DFT results

Compound, Symmetry, Functional, Modulus of rigidity [GPa], Young's modulus [GPa], expt.
Ni3GaTe2 (nickel gallium telluride), "R3m, no. 160", r2SCAN+rVV10, 24, 63, -
L12 Ni3Ge, Pm-3m, r²SCAN, 99, 256, -
ScSiTe3, "R-3, no. 148", r2SCAN+rVV10, 18, 43, -
Zr6NbN8 (zirconium niobium nitride), "Fm-3m, no. 225", GGA-PBEsol, 165, 403, -
TlAlW2O8 (thallium aluminum tungsten oxide), "P-3m1, no. 164", r2SCAN+rVV10, 31, 78, -
Be2Ge3O8, "P21/c, no. 14", r²SCAN, 129, 320, -
ordered Cd0.5Zn0.5Sb, "Pca21, no. 29", r²SCAN, 27, 69, -
NaMnTe2 (sodium manganese telluride), "P-3m1, no. 164", r²SCAN, 14, 37, -
indium monosulfide, "R3m, no. 160", r²SCAN, 13, 33, -
In3GaS4, P21/m, r2SCAN+rVV10, 23, 56, -
Ba-La-Zn-Tl compound BaLaZnTl, "F-43m, no. 216", r²SCAN, 18, 46, -
ErYSe2, P4/mmm, r²SCAN, 35, 94, -
perovskite manganese metastannate, "Pnma, no. 62", r2SCAN+U, 84, 217, -
Bi7TaO16 (bismuth tantalum oxide), "P-1, no. 2", r²SCAN, 40, 99, -
AgScSeS, "R3m, no. 160", r2SCAN+rVV10, 20, 54, -
Pb3Te2Se, "P-3m1, no. 164", r2SCAN+rVV10, 28, 71, -
CrFe3Si2, P-3m1, r²SCAN, 172, 422, -
Ta-Os compound Ta3Os, "Pm-3n, no. 223", r²SCAN, 118, 309, -
K2SnSb2, Ibam, r2SCAN+rVV10, 5.1, 13.9, -
Zr-Nb compound ZrNb3, "Fm-3m, no. 225", r²SCAN, 20, 57, "Nb0.75Zr0.25 (alloy, Im-3m): Young's modulus 84.8 GPa (polycrystal, 300 K, 0.25 mm wire)"
FeCrO3, Pna21, r2SCAN+U, 66, 177, -
Ta4GeSi7, P3212, r²SCAN, 153, 363, -
Sc-Zr compound Sc4Zr5, "R-3m, no. 166", r²SCAN, 40, 102, -
CuZnVO4 (copper zinc vanadium oxide), "R3, no. 146", r2SCAN+U, 19, 54, -